Computed values

## Mg3Y3Pt2Al [P31m, #157], Hf_Y defect, 1 out of 9
TPSS results
DOS within ~0.4 eV of EF: 0.661 states/eV per atom

## Ni5Cu3Au [Imm2, #44]
GGA-PBEsol results
DOS within ~0.4 eV of EF: 1.430 states/eV per atom
spin polarization P close to the Fermi level: -31.25 %
max. atomic spin moment ms: 0.339 Bohr magnetons
alloy formation enthalpy from the I4/mmm parent compounds Ni5Cu4 and Ni5Au4: 1.536 meV atom⁻¹

## MgLa2Zn4In3 [C222, #21], Cd_In defect (4-fold site), 1 out of 9
r²SCAN results
DOS within ~0.4 eV of EF: 0.399 states/eV per atom

## Sc2Cu2Bi [P4/mbm, #127], Vac_Bi^{0} defect, 30-atom host supercell
HSE results
DOS within ~0.4 eV of EF: 0.411 states/eV per atom

## ordered Zr0.4Ti0.6C [R-3m, #166], Ti_Zr^{0} defect, 40-atom host supercell
HSE results
DOS within ~0.4 eV of EF: 0.107 states/eV per atom

## ordered W0.875Mo0.125 [R-3m, #166]
LAK results
DOS within ~0.4 eV of EF: 0.439 states/eV per atom

## Y2Co3AlGe4 [P-4m2, #115], Ga_Al defect, 1 out of 4
GGA-PBEsol results
DOS within ~0.4 eV of EF: 0.673 states/eV per atom
spin polarization P close to the Fermi level: -2.62 %
max. atomic spin moment ms: 0.106 Bohr magnetons

## monostrontium ruthenate [R-3c, #167], Vac_Ru^{0} defect, 30-atom host supercell
GGA-PBEsol results
remark: doubtful
DOS within ~0.4 eV of EF: 0.527 states/eV per atom
spin polarization P close to the Fermi level: 14.71 %
total spin magnetic moment of the cell: 2.65 Bohr magnetons
max. atomic spin moment ms: 1.111 Bohr magnetons

## In3BiTe4 [Pmmn], Pb substituting for In (site 2 of 2), 1 in 12
rMS-RPBEl results
DOS within ~0.4 eV of EF: 0.444 states/eV per atom

## RuRhGa2 [P4/mmm, #123], Vac_Rh^{0} defect, 32-atom host supercell
r2SCAN+SOC results
DOS within ~0.4 eV of EF: 0.401 states/eV per atom

## TaW3S2Se6 [P-6m2], neutral Se-on-S antisite, 48-atom cell
rVV10 results
DOS within ~0.4 eV of EF: 0.192 states/eV per atom

## Pt9CuZn2 [P4/mmm]
vdW-DF2 results
DOS within ~0.4 eV of EF: 0.772 states/eV per atom

## CaLaPd5As2 [P4/mmm, #123], As_i^{0} defect, 36-atom host supercell
HSE results
DOS within ~0.4 eV of EF: 0.290 states/eV per atom

## Pt2Se3Te [Pm], neutral Se vacancy (site 3 of 3), 24-atom cell
HSE06+D3(BJ) results
DOS within ~0.4 eV of EF: 0.249 states/eV per atom

## Ba3ScTa2O9 [P-3m1, #164], F_O defect (next to 2 Ta), 1 out of 18
LDA results
DOS within ~0.4 eV of EF: 0.236 states/eV per atom

## VPt3S8 [P-3m1, #164]
HSE results
DOS within ~0.4 eV of EF: 0.089 states/eV per atom
spin polarization P close to the Fermi level: 42.68 %
max. atomic spin moment ms: 1.205 Bohr magnetons

## Y4O [Pm-3m, #221], N_O defect, 1 out of 8
vdW-DF results
DOS within ~0.4 eV of EF: 1.194 states/eV per atom

## Ba2RuFeO6 [Fm-3m], Mn substituting for Fe, 1 in 4
v2-sregTM results
remark: not the ground state
DOS within ~0.4 eV of EF: 0.358 states/eV per atom
spin polarization P close to the Fermi level: 46.10 %
total spin magnetic moment of the cell: 28.04 Bohr magnetons
max. atomic spin moment ms: 3.746 Bohr magnetons

## ruthenium dinitride [Pnnm, #58], W_Ru defect, 1 out of 8
optPBE-vdW results
DOS within ~0.4 eV of EF: 0.416 states/eV per atom

## SrCuGe2 [P2_1/m, #11]
GGA-PBEsol results
DOS within ~0.4 eV of EF: 0.348 states/eV per atom

## Mg3Rh2PdIn3 [P-62m, #189], Vac_In^{0} defect, 27-atom host supercell
SCAN+rVV10 results
DOS within ~0.4 eV of EF: 0.442 states/eV per atom

## vanadium aluminium carbide MAX phase, Si_V defect, 1 out of 16
HSE results
DOS within ~0.4 eV of EF: 0.385 states/eV per atom

## Ru4BeSn7 [Cm, #8], small pair separation
GGA-PBEsol results
DOS within ~0.4 eV of EF: 0.616 states/eV per atom

## Ti5Mo3N4 [Pmm2], neutral N vacancy (next to 5 Mo and 1 Ti), 24-atom cell
r²SCAN results
DOS within ~0.4 eV of EF: 0.607 states/eV per atom